Calculated properties

Crystal & Case & Theory & Remark & EB(Zn 2p3/2) − EB(substrate Zn 2p3/2) [eV] & Zn 2p3/2 BE shift from the substrate line (initial-state part only) [eV] \\
\hline
(0001) face of wurtzite-structure ZnO after hydroxylation, carrying 5.6 OH bridges per nm² & surface Zn atom (bonded to 3 O, and to N of the adsorbate; 1.2 Å below the adsorbate-free surface's top heavy atom; one of 2 alike) beside the adsorbed product of the step OH* + NH3 → NH2* + H2O, coverage 0.92 per nm² & r2SCAN ΔSCF on r2SCAN+rVV10 geometries & the slab has an unscreened polarization field; the slab's own field lowers the top's lines by roughly 0.2 eV against the substrate's; the product may have lower forms & 0.12 & 0.09 \\